DFT results

Crystal; Symmetry; Functional; Change in cohesive energy on going from DFT to diffusion QMC [eV per atom]
Sc1 Si1 Te3; R-3, No. 148; diffusion Monte Carlo on cohesion (with LDA's fixed nodes, against r2SCAN); 0.04
γ-Si3N4; Fd-3m; diffusion Monte Carlo on cohesion (with LDA's fixed nodes, against r2SCAN); 0.04
Mg4(BH4)(BO3)2F; P2; diffusion Monte Carlo on cohesion (with LDA's fixed nodes, against r2SCAN+rVV10); -0.04
CO2; Pa-3; diffusion Monte Carlo on cohesion (with LDA's fixed nodes, against r2SCAN+rVV10); -0.10
LiBe3O2(BO3); P21; diffusion Monte Carlo on cohesion (with LDA's fixed nodes, against r2SCAN); -0.10
N2 O3 Zr3; Cmcm, No. 63; diffusion Monte Carlo on cohesion (with LDA's fixed nodes, against r2SCAN); 0.22